Computed values

Formula & System & Method & Remark & Result \\
\hline
amorphous SiO2 with 4.1 OH per nm² & reaction O-H* + MoCl5 → O-MoCl4* + HCl at a full inhibitor layer of pinacolborane (bound by HBpin + H* → BC6H12O2* + H2; 2.8 per nm²), 1.45 nm² cell, gas at 10 Pa & transition-state theory on HSE06-D3(BJ)//r²SCAN+rVV10 & not checked against measurements; one patch of a glass that a learned potential made; the reference layer relaxed to a lower form; the slab has a lower form; with estimated vibrations & log10 of the net rate per site in s⁻¹, ignoring competing reactions (250 °C) -17.0; log10 of the net rate per site in s⁻¹, ignoring competing reactions (400 °C) -13.3; log10 of the net rate per site in s⁻¹, ignoring competing reactions (550 °C) -11.0 \\
amorphous Si3N4 surface with 4.3 NH2 nm⁻² and 4.3 NH nm⁻² & reaction [C2H3O2]* + HfCl4 → Cl* + [C2H3O2]HfCl3 at a full inhibitor layer of acetic acid (bound by AcOH + NH2* → C2H3O2* + NH3; 4.3 per nm²), 1.16 nm² supercell, gas pressure 10 Pa & transition-state theory on optB88-vdW//r²SCAN+rVV10 & not checked against measurements; its edge-sharing tetrahedra may be unusually reactive; one patch of a glass that a learned potential made; the slab has a lower form; with estimated vibrations & log10 of the net rate per site in s⁻¹, ignoring competing reactions (150 °C) -20.1; log10 of the net rate per site in s⁻¹, ignoring competing reactions (250 °C) -13.7; log10 of the net rate per site in s⁻¹, ignoring competing reactions (350 °C) -9.5 \\